First-principles data

Task: estimate the PBE result for orthorhombic NiVAs₂ [Pmn2₁, no. 31] (uniaxially strained by +1.6% along [100], zero transverse strain).
Answer: net magnetic moment μ 0.25 μB/atom

Task: estimate the r²SCAN result for cubic ordered Ta₀.₅Nb₀.₅Mn₂ [F4̄3m, no. 216] (remark: doubtful).
Answer: net magnetic moment μ 0.89 μB/atom

Q: What does PBE+D3(BJ) give for monoclinic Bi₄SSeTe₄ [C2/m, no. 12]?
A: The formation enthalpy is -0.31 eV per atom.

Task: estimate the LDA (VWN) result for rhombohedral HfVGe₂ [R3̄m, no. 166].
Answer: DOS within ~0.2 eV of E_F 0.798 states/eV per atom, mean carrier speed at the Fermi energy 2.693 10⁵ m/s and maximum atom-resolved spin moment 0.000 μB

Q: What does revPBE give for a sheet of CrNbSe4?
A: The DOS within ~0.2 eV of E_F is 0.242 states/eV per atom, the degree of spin polarisation around E_F is 33.61 % and the maximum atom-resolved spin moment is 2.869 μB.

Q: What does PBE give for a 2D sheet of MnBiSbTe₄?
A: The unit cell dimension a is 4.295 Å, the mean distance to the closest neighbouring atom is 2.973 Å, the geometric thickness (center to center of the outermost atoms) is 10.77 Å, the d_min(Bi–first shell) is 3.043 Å and the maximum first-shell bond length around bismuth is 3.312 Å.

Q: What does HSE06@PBE give for rhombohedral AlBAs₂ [R3m, no. 160]?
A: The calculated electronic band gap is 1.20 eV.

Q: What does PBEsol give for MgZnO2 [P3m1] (remark: without LO-TO splitting)?
A: The highest optical phonon frequency at Γ is 535 1/cm.